| Formula | Symmetry | Case | Method | Remark | Result |
|---|---|---|---|---|---|
| RuCl2(CO)2 adsorbed on Ru(0001) precovered with 9.8 O per nm² | - | 1.02 nm² cell | rev-vdW-DF2 | - | shortest bond between an Ru atom of the adsorbate and an Ru atom of the surface 2.69 Å; minimum bond length from adsorbed-species chlorine to surface ruthenium 2.40 Å; intramolecular Ru–C bond length of the adsorbed species 1.86 Å; intramolecular C–O bond length of the adsorbed species 1.15 Å; intramolecular Ru–Cl bond length of the adsorbed species 2.42 Å |
| the gas-phase dissociative electron attachment e⁻ + SnMe2(NH2) → SnMe(NH2) + CH3⁻ | - | - | CCSD(T)//ωB97X-D3(BJ) | not checked against measurements | thermodynamic threshold energy at 0 K 1.14 eV |
| reaction of adsorbed Ti(NH3)Br3 to give adsorbed Ti(HBr)(NH2)Br2 on a slab of TiN(100) terminated by N/Ti | - | - | harmonic transition-state theory on RPBE//rev-vdW-DF2 | further bonds break past the saddle | log₁₀ of the forward rate constant kf (s⁻¹) at 200 °C -2.2; log₁₀ of the forward rate constant kf (s⁻¹) at 300 °C 0.5; log₁₀ of the forward rate constant kf (s⁻¹) at 400 °C 2.4; log10 kr (s⁻¹) for the reverse reaction at 300 °C 10.3 |
| silicon | Fd-3m, #227 | Si_i at the 30° Shockley partial, Burgers vector 1/6⟨112⟩, line along ⟨110⟩, glide plane (111), core structure: glide set, with its core atoms paired along the line, one defect per 15.4 Å of line | HSE06 on r2SCAN geometries | not checked against measurements | most stable charge state at the dislocation core with the Fermi level at mid-gap 0.00 e; ground-state charge of the defect in bulk material away from the dislocation, EF at the middle of the band gap 2 e; +1/0 charge-state transition energy at the dislocation core, referenced to the bulk valence band edge 0.28 eV; (+2/+1) transition level above the bulk valence band maximum for the defect in bulk material 0.70 eV; (+1/0) transition level above the bulk valence band maximum for the defect in bulk material 0.76 eV; (0/-1) transition level above the bulk valence band maximum for the defect in bulk material 0.96 eV |
| alpha-quartz silica | P3221, #154 | interstitial silver (Ag(i)), M_tot = 1 μ_B at q = 0, M_tot = 0 μ_B at q = -1, metastable state at q = 0 | HSE | one charge is never the lowest (negative U); from an extrapolated curve; such barriers missed their lab check, and real ones can be far lower | classical thermal barrier for hole capture from the 1D configuration-coordinate model, starting charge state -1 2.37 eV |
| reaction Al(N(CH3)2)(CH3)2* → Al(N(CH3)2)(CH3)* + CH3* on Al-terminated γ-TiAl(110) | - | - | rev-vdW-DF2 | this method missed its lab check; no saddle was found on the path; the top lies below the separated reactants or products | peak energy of the proposed reaction pathway with respect to the adsorbed reactant -0.05 eV; barrier along the proposed path, relative to the gas-phase reactant -1.81 eV |
| indium zinc oxide (amorphous, 1 In per 3 Zn) | - | Zn atom (with a share of the trapped electrons; neighbours O at 1.94 and 2.10 Å; nearest metal Zn at 2.40 Å; 4.4 Å from the defect) at an O vacancy holding one H (charge -1; as H on metal; the missing O was bonded to 2 In and 2 Zn; nearest metals Zn at 1.8 Å, In at 2.0 Å, In at 2.3 Å, Zn at 2.4 Å and Zn at 3.3 Å) | r2SCAN ΔSCF | not checked against measurements; a learned potential made the glass; it may ionize in a larger cell; metals trap two of the electrons, and in HSE06 such forms are almost never as stable as charge +1; without the cell's charged background, about 0.2 eV higher per unit of positive charge | Zn 2p XPS binding energy shift vs. the mean over Zn atoms in the defect-free film 0.23 eV |
| polar orthorhombic (Pca21) Hf0.5Zr0.5O2 with Y on 3.12% of the cation sites, Gd on 3.12% of the cation sites and compensating vacancies on 1.56% of the O sites | - | stress-free, one quasi-random Hf15Zr15YGdO63 cell, uniform polarization reversal with oxygen crossing the cation planes, through Pbcm | LDA | not checked against measurements | ferroelectric switching energy barrier 143.8 meV per formula unit; total energy change on polarization reversal with the dopant configuration frozen 2.9 meV per formula unit; spontaneous polarization Ps (half the switched charge along c) 66.2 μC cm⁻² |
| gas-phase dissociative electron attachment e⁻ + NiCl2(py) → NiCl(py)⁻ + Cl | - | py: pyridine | r2SCAN-D4//ωB97X-D3(BJ) | not checked against measurements | thermodynamic threshold energy at 0 K 2.18 eV |
| Pca2₁ HfO2 with Ce on 12.5% of cation sites, the dopants filling neighbouring cation planes one after another along b | - | zero stress, Hf28Ce4O64 supercell, single domain, axis 1 ∥ long axis, axis 3 ∥ P (fluorite reference) | r2SCAN+rVV10 | - | clamped-ion piezoelectric coefficient e33 0.61 C m⁻²; e33, ionic part -2.42 C m⁻²; clamped-ion elastic stiffness constant c33 437 GPa |
| breakdown of CHOH already adsorbed on Al/Ir-terminated IrAl(110) into CH* and OH* | - | - | harmonic transition-state theory on optB88-vdW//rev-vdW-DF2 | the same calculation in rev-vdW-DF2 missed its lab check on barriers | log₁₀ of the forward rate constant kf (s⁻¹) at 200 °C 9.0; log₁₀ of the forward rate constant kf (s⁻¹) at 300 °C 9.7; log₁₀ of the forward rate constant kf (s⁻¹) at 400 °C 10.2; lg(k_rev/s⁻¹) at 300 °C, site-normalised, unit coverages 7.0 |
| Ir(111)-(2×2) with 0.25 ML of O in fcc sites | - | surface Ir atom (bonded to 9 Ir, and to C of the adsorbate; 1.3 Å below the adsorbate-free surface's top heavy atom; one of 3 alike) beside reacted hexafluorobutadiene (split into F (on Ir) and C4F5 (on Ir and O)), coverage = 0.98/nm2 | r2SCAN on r2SCAN+rVV10 geometries | other products may be lower | ground-state partial charge on Ir from Bader analysis 0.10 e; atoms-in-molecules (AIM) charge on Ir with the core vacancy present and its charge counted -0.09 e; peak-to-peak variation of the initial-state iridium 4f7/2 shift among like atoms 0.35 eV |
| fluorinated monoclinic HfO2(-111), with 18.3 F per nm² | - | ligand transfer F* + SiCl2(CH3)2 → Cl* + SiFCl(CH3)2, which hands Cl to a top Hf atom (originally bonded to 5 F and 3 O), 1.31 nm² cell | rev-vdW-DF2//r2SCAN+rVV10 | not checked against measurements; includes a rearrangement after desorption; the ligand ends on another atom; the starting site has a lower form; the surface is metastable, as it has a lower form | product desorption energy -0.82 eV |
| isolated neutral Pd–Sb atom pair | - | lowest electronic state found, relative to the separated-atom limit | scalar-relativistic Hartree-Fock | not checked against measurements | potential energy of interaction with the atoms 0.8 Å apart 660.8 eV; potential energy of interaction with the atoms 0.9 Å apart 416.7 eV; potential energy of interaction with the atoms 1 Å apart 269.3 eV; potential energy of interaction with the atoms 1.1 Å apart 177.2 eV; potential energy of interaction with the atoms 1.2 Å apart 115.1 eV; potential energy of interaction with the atoms 1.3 Å apart 73.48 eV |
| oxygen vacancy in low-density amorphous InGaZnO4 (5.24 g/cm³) | - | 168-atom supercell, sample 7 | DD-PBE0 + transition-state theory with r2SCAN prefactors | a learned potential made the glass; not checked against measurements; corrected for the glass's own relaxation; a lower path may be missing | activation energy for defect diffusion (charge +2, 100–400 °C) 1.49 eV; log₁₀(D₀ / cm² s⁻¹) for charge state +2, 100–400 °C -0.3 |
| SiOC(CH3)(CHC(CH3)(O)) adsorbed on the silicon-terminated (011) surface of IrSi (indexed with b < a < c) | - | - | rev-vdW-DF2 | - | minimum bond length from adsorbed-species oxygen to surface silicon 1.69 Å; minimum bond length from adsorbed-species carbon to surface silicon 1.98 Å; minimum bond length from adsorbed-species silicon to surface iridium 2.28 Å; shortest bond between an Si atom of the adsorbate and an Si atom of the surface 2.83 Å; longest intra-adsorbate C-C bond length 1.52 Å; longest C-O bond length in the adsorbate 1.50 Å |
| a-InGaZnO (In:Ga:Zn = 3:1:2) | - | O atom (bonded to 2 In and 1 Ga; 3.76 Å from the defect) at interstitial H (charge -1; as a hydroxyl; nearest metals In at 2.6 Å, In at 2.7 Å, In at 3.0 Å, In at 3.0 Å and In at 3.1 Å) | HSE06 on r2SCAN geometries | such values missed their lab check; a learned potential made the glass; the structure isn't a minimum in HSE06; it may ionize in a larger cell; metals trap two of the electrons, and in HSE06 such forms are almost never as stable as charge +1; includes a lasting rearrangement of the glass | ¹⁷O quadrupolar coupling constant C_Q 3.67 MHz |
| amorphous In-Ga-Zn oxide (In:Ga:Zn = 3:1:1) | - | In atom (neighbours O at 2.02, 2.03, 2.09 and 2.16 Å; nearest metal In at 3.23 Å; 2.1 Å from the defect) at an O vacancy (charge +2; the missing O was bonded to 3 In; nearest metals In at 2.1 Å, In at 2.2 Å, In at 2.3 Å, In at 3.2 Å and In at 3.3 Å) | LAK ΔSCF on r2SCAN geometries | not checked against measurements; a learned potential made the glass; without the cell's charged background, about 0.2 eV higher per unit of positive charge | In 3d XPS binding energy shift vs. the mean over In atoms in the defect-free film 0.37 eV |
| 3C-SiC (space group F-43m) doped with 1.5×10²¹ cm⁻³ Ga occupying 3.12% of the C sites | - | neutral dopants in a periodic supercell, undoped r2SCAN lattice parameters, without SOC | LAK on r2SCAN geometries | not checked against measurements; the valence band edge is ill-defined | change in energy with doping of the lowest level split from the top of the valence band, for majority spin -0.308 eV; spectral weight of the lowest level of the split valence band edge (majority spin) 71 %; shift due to doping of the second-lowest majority-spin level arising from the splitting of the valence band maximum (VBM) 1.080 eV; spectral weight of the second-lowest-energy component of the split valence band maximum in the majority-spin channel 26 % |
| aqueous equilibrium [Au(H2O)2]⁺ + S2O3²⁻ ⇌ [Au(S2O3)(H2O)]⁻ + H2O | - | ligand, in any protonation state: thiosulfate | ωB97M-V/SMD//B3LYP-D4 with 12 explicit outer waters | this method missed its lab check; the method's mean absolute error on like measurements is 1.8 log units | binding constant expressed as log10 K at 25 °C 18.3; ΔrG⦵(25 °C) -104.7 kJ mol⁻¹ |
| Li4Ba3Bi4 | Immm, #71 | r2SCAN-optimized geometry with lattice parameters a < b < c | PBEsol + Boltzmann transport with a constant relaxation time | the same calculation in r2SCAN missed its lab check on Hall coefficients for a constant mean free path; without dispersion, so weakly bound layers or chains may lie too far apart; so anisotropic that a polycrystal's value can lie far from the mean | normal Hall coefficient at 295 K (low field along a, negative for n-type conduction) 16.0 ×10⁻¹⁰ m³/C; ordinary RH (B ∥ b, B → 0, 295 K) 89.6 ×10⁻¹⁰ m³/C; low-field ordinary RH (295 K, H ∥ c) 5.91 ×10⁻¹⁰ m³/C; ordinary Hall effect (OHE) coefficient averaged over orientations at 295 K (weak field, negative for electrons) 37.2 ×10⁻¹⁰ m³/C |
| one Ni atom on free-standing monolayer 1H-MoS2 with one S vacancy in the upper face, at 4% biaxial tension | - | at the transition state for passing through | r2SCAN+rVV10 | - | deformation energy of the sheet 1.95 eV |
| fluorinated β-Ga2O3 (010) surface with an F coverage of 11.6 nm⁻² | - | ligand transfer F* + Al(CH3)3 → CH3* + AlF(CH3)2, which hands CH3 to a top Ga atom (originally bonded to 3 F and 2 O; already with 2 CH3 in place of as many F; already 2.8 Å from its original site), 1.37 nm² surface cell | rev-vdW-DF2//r2SCAN+rVV10 | not checked against measurements; a surface atom is also pulled from its site; the surface is metastable, as it has a lower form | reaction energy from the separated reactants to the adsorbed products, before desorption -1.24 eV |
| amorphous WO3 with 4.1 × 10¹⁴ OH/cm² (model of W native oxide) | - | reaction RuO4 → RuO4 (which only trades O with the surface, and is left with no bond to it), 1.46 nm² supercell, gas pressure 10 Pa | transition-state theory on HSE06-D3(BJ)//r2SCAN+rVV10 | r2SCAN+rVV10 missed its lab check on sticking probabilities; one patch of a glass that a learned potential made; the saddle covers only part of the step; the saddle may be that of another motion | Arrhenius activation energy of the surface reaction starting from the adsorbed state at 250 °C 1.25 eV; log10(k/s⁻¹) from the adsorbed state at 250 °C -0.4; lg(rf / s⁻¹) per site, reverse reaction excluded, T = 250 °C -7.4 |